DFT-PBEsol run on (110)-oriented Ag7Cu surface (No. 123), 6.1 Å thick film finished: specific surface energy = 1.18 J m⁻²
DFT-r2SCAN run on (100)-oriented SrZn3 surface (No. 12), 15.2 Å thick film finished: specific surface energy = 0.71 J m⁻²